Simulation summary

We ran DFT-r2SCAN on an O atom (bonded to 2 Ga and 1 Zn; 3.84 Å from the defect) at an O vacancy (charge 0; the missing O was bonded to 1 Ga and 2 Zn; nearest metals Zn at 1.6 Å, Ga at 1.7 Å, Zn at 1.8 Å, Zn at 2.7 Å and Zn at 3.3 Å) in InGaZnO4 in the amorphous phase (remark: not checked against measurements; a learned potential made the glass; with the core hole its sign may differ) and found that its initial-state O 1s binding-energy shift (relative to its element's mean in the defect-free film) is 0.22 eV and its initial-state O 1s binding-energy shift (relative to the same atom without the defect) is 0.02 eV.

When an O atom (bonded to 4 Zn; 3.93 Å from the defect) at an O vacancy holding two H (charge +2; as one H on metal and a hydroxyl; the missing O was bonded to 2 Ga and 1 Zn; nearest metals Ga at 1.7 Å, Ga at 2.1 Å, Zn at 2.2 Å, Zn at 3.3 Å and Zn at 3.5 Å) in a-Ga-Zn-O (cation ratio Ga:Zn = 1:1) is calculated with DFT-r2SCAN (remark: not checked against measurements; a learned potential made the glass; without the cell's charged background, about 0.2 eV higher per unit of positive charge; with the core hole its sign may differ), the initial-state O 1s binding-energy shift (relative to its element's mean in the defect-free film) is 0.18 eV and the initial-state O 1s binding-energy shift (relative to the same atom without the defect) is -0.02 eV.

When an O atom (bonded to 1 In and 4 Zn; 3.68 Å from the defect) at interstitial H (charge +1; as a hydroxyl; nearest metals Zn at 2.2 Å, Zn at 2.3 Å, In at 2.7 Å, In at 2.8 Å and Zn at 2.9 Å) in a-In-Zn-O (cation ratio In:Zn = 1:3) is calculated with DFT-r2SCAN (remark: not checked against measurements; a learned potential made the glass; without the cell's charged background, about 0.2 eV higher per unit of positive charge; with the core hole its sign may differ), the initial-state O 1s binding-energy shift (relative to its element's mean in the defect-free film) is 0.10 eV and the initial-state O 1s binding-energy shift (relative to the same atom without the defect) is 0.24 eV.

When an O atom (neighbours Ga at 1.89 Å (which has 5 O), In at 2.13 Å (5 O), In at 2.14 Å (6 O)) in a-In-Ga-O (cation ratio In:Ga = 1:1) (no defects, quench #4) is calculated with DFT-r2SCAN (remark: not checked against measurements; a learned potential made the glass), the initial-state O 1s binding-energy shift (relative to its element's mean in the defect-free film) is -0.70 eV.